Calculated properties

- scandium lead nitride (Sc₃PbN) [#221], without spin polarization: r²SCAN+rVV10 theoretical density 6.68 g/cm^3, cohesion energy 5.34 eV atom⁻¹, DOS(E_F) 0.611 per eV per atom
- potassium copper telluride (KCuTe) [#194]: r²SCAN theoretical density 4.46 g/cm^3, formation energy with respect to competing phases -6 meV atom⁻¹, cohesion energy 3.05 eV atom⁻¹
- iron aluminum germanide (Fe₆AlGe) [#123]: r²SCAN theoretical density 7.44 g/cm^3, formation energy with respect to competing phases 5 meV atom⁻¹, cohesion energy 4.56 eV atom⁻¹, DOS(E_F) 0.43 per eV per atom
- Ag₂HgGeSe₃S [#8]: r²SCAN+rVV10 theoretical density 6.30 g/cm^3, formation energy with respect to competing phases 24 meV atom⁻¹, cohesion energy 3.02 eV atom⁻¹
- hafnium tantalum nitride (Hf₄TaN₄) [#87]: r²SCAN theoretical density 14.04 g/cm^3, formation energy with respect to competing phases 74 meV atom⁻¹, cohesion energy 7.47 eV atom⁻¹, DOS(E_F) 0.27 per eV per atom
- In2SnBi2 [C2/m]: r²SCAN+rVV10 theoretical density 8.74 g/cm^3, formation energy with respect to competing phases 124 meV atom⁻¹, cohesion energy 2.68 eV atom⁻¹, DOS(E_F) 0.42 per eV per atom
- magnesium niobium nitride (MgNbN₂) [#166]: r²SCAN theoretical density 5.78 g/cm^3, formation energy with respect to competing phases 90 meV atom⁻¹, cohesion energy 5.65 eV atom⁻¹, DOS(E_F) 0.30 per eV per atom
- Ca₄Sb₂O₉ [#165]: r²SCAN theoretical density 4.46 g/cm^3, formation energy with respect to competing phases 17 meV atom⁻¹, cohesion energy 5.17 eV atom⁻¹
- HgAsO₃ [#162]: r²SCAN+rVV10 theoretical density 6.91 g/cm^3, formation energy with respect to competing phases -8 meV atom⁻¹, cohesion energy 3.56 eV atom⁻¹
- calcium manganese silicide (CaMnSi) [#129]: r²SCAN theoretical density 3.29 g/cm^3, formation energy with respect to competing phases -68 meV atom⁻¹, cohesion energy 3.85 eV atom⁻¹
- Mn₃Fe₄(PO₄)₆ [#2]: r²SCAN+U theoretical density 3.63 g/cm^3
- InAlP2 [P-4m2]: r²SCAN theoretical density 3.68 g/cm^3, formation energy with respect to competing phases 14 meV atom⁻¹, cohesion energy 3.74 eV atom⁻¹
- Sc-Mg-In compound Sc₄MgIn₃ [#51]: r²SCAN theoretical density 5.09 g/cm^3, formation energy with respect to competing phases 25 meV atom⁻¹, cohesion energy 3.57 eV atom⁻¹, DOS(E_F) 0.49 per eV per atom
- Ti8C3N4 [R-3m]: r²SCAN theoretical density 5.08 g/cm^3, formation energy with respect to competing phases 26 meV atom⁻¹, cohesion energy 6.79 eV atom⁻¹, DOS(E_F) 0.26 per eV per atom
- hafnium boride (Hf₃B₄) [#71]: r²SCAN theoretical density 11.83 g/cm^3, formation energy with respect to competing phases 10 meV atom⁻¹, DOS(E_F) 0.24 per eV per atom
- Ti₃CSe [#63]: r²SCAN theoretical density 5.64 g/cm^3, formation energy with respect to competing phases -20 meV atom⁻¹, cohesion energy 5.85 eV atom⁻¹, DOS(E_F) 0.43 per eV per atom